Calculated properties

When F5 Hg2 O1 Ta1 (space group #1) is calculated with G0W0 from r2SCAN, the calculated smallest vertical QP gap minus fundamental QP gap (G₀W₀ without e–h interaction) is 0.15 eV.